{"formula": "diffusion of N along the (11-23)[1-100] symmetric tilt GB in hcp Ru", "xc": "DFT (PBEsol)", "remark": "the same calculation in r2SCAN missed its lab check", "N interstitial migration barrier along [1-100] [eV]": 0.75, "N interstitial migration barrier along [11-2-2] [eV]": 1.07}
{"formula": "nitrogen diffusion along the (001) Σ5 twist boundary in fcc Rh", "xc": "DFT (PBEsol)", "remark": "the same calculation in r2SCAN missed its lab check", "N interstitial migration barrier along [310] [eV]": 1.21, "N interstitial migration barrier along [-130] [eV]": 1.09}
{"formula": "N diffusion in bulk bcc Ta", "xc": "DFT (r2SCAN)", "remark": "this method missed its lab check", "migration energy of the N interstitial [eV]": 1.55}